{"formula": "lithium strontium indium germanide (LiSr2InGe2)", "sg": "Pnma", "xc": "HSE", "theoretical least direct gap [eV]": 0.07, "theoretical band gap with spin-orbit coupling [eV]": 0.00}
{"formula": "sodium actinium tantalum sulfide (NaAc2TaS6)", "sg": "R-3", "xc": "r2SCAN+rVV10", "mean Bader charge (Na) [e]": 0.84, "mean Bader charge (Ac) [e]": 2.13, "mean Bader charge (Ta) [e]": 2.30, "mean Bader charge (S) [e]": -1.23}
{"formula": "GdAg2", "sg": "I4/mmm", "xc": "r²SCAN", "mean Bader basin volume (Gd) [Å³]": 18.1, "mean Bader basin volume (Ag) [Å³]": 23.6}
{"formula": "lithium copper iron oxide (LiCuFeO4)", "sg": "Imma", "xc": "r2SCAN+U shifted to the HSE06 gap", "theoretical onset above band gap [eV]": 0.07, "onset of direct absorption at 10 per μm [eV]": 2.93, "direct absorption at 589 nm [per μm]": 0.00, "efficiency of an ideal solar cell 0.5 μm thick by direct absorption [%]": 12.2}
{"formula": "intermetallic TiRh4Zn2Sn", "sg": "P4/mmm", "xc": "r²SCAN", "unscreened plasma energy of free electrons [eV]": 3.75, "least unscreened plasma energy over polarisations [eV]": 3.55, "lowest plasmon [eV]": 13.48, "sunlight absorbed by an opaque piece [%]": 48, "daylight through a 10 nm film [%]": 17, "width of hyperbolic range [eV]": 0.00}
{"formula": "barium palladium plutonium oxide (BaPdPuO6)", "sg": "P-31c", "xc": "r²SCAN", "nearest neighbours (Pd–O) [Å]": 2.01, "nearest neighbours (Pu–O) [Å]": 2.06, "nearest neighbours (Ba–O) [Å]": 2.67}
{"formula": "barium neptunium vanadium oxide (BaNpVO6)", "sg": "P312", "xc": "r2SCAN shifted to the HSE06 gap", "refractive index at 589 nm (across c)": 2.46, "refractive index at 589 nm (along c)": 1.99}
{"formula": "lanthanum copper antimonide (LaCuSb)", "sg": "P63/mmc", "xc": "r²SCAN", "formation energy [eV per atom]": -0.93}